We ran GGA-PBE on YScSb [P4/nmm] and found that its total magnetic moment per atom is 0.1 μB/atom.
We ran r²SCAN on La2Au3Sn6 [I4mm] and found that its total magnetic moment per atom is 0.0 μB/atom.
When BePdF6 [P-1] is calculated with r2SCAN+rVV10, the total magnetic moment per atom is 0.0 μB/atom.
We ran r²SCAN on La3Al2Ge2 [Immm] and found that its total magnetic moment per atom is 0.0 μB/atom.